| formula | symmetry | case | theory | remark | result |
|---|---|---|---|---|---|
| NbAl3 | I4/mmm | D022 structure, under a constant hydrostatic tension of 2 GPa, in tension along [001], other stresses relaxed, stress and strain counted from the hydrostatic state | RPBE | past the first instability in r2SCAN | true tensile stress at 17.5% strain 24.7 GPa; true tensile stress at 20% strain 25.6 GPa; true tensile stress at 22.5% strain 26.0 GPa; true tensile stress at 25% strain 25.9 GPa; true tensile stress at 27.5% strain 25.5 GPa; true tensile stress at 30% strain 24.8 GPa |
| gas-phase ion-pair formation e⁻ + AsH(NMe2) → AsH⁻ + NMe2⁺ (rearranged) + e⁻ | - | - | ωB97M-V//ωB97X-D3(BJ) | not checked against measurements | thermochemical threshold at 0 K 7.05 eV |
| monoclinic zirconia | P2₁/c | Ge_Zr-N_O pair, charge +3, on the O site with 3 Zr at 2.05 to 2.16 Å, atom: N with 2 O at 1.40 to 1.45 Å, 1 Ge at 1.89 Å and 1 Zr at 2.50 Å, part of the defect | HSE06 ΔSCF on r2SCAN geometries | such values missed their lab check | ΔEB(N 1s) relative to N_O (q = -1) 6.98 eV |
| Rh(Me-amd)(CO)2 adsorbed on Rh(111) precovered with 15.9 Zn per nm² | - | 1.57 nm² cell, Me-amd: N,N'-dimethylacetamidinate | rev-vdW-DF2 | this method missed its lab check on clean surfaces | adsorption energy E_ads (negative = bound) -1.31 eV |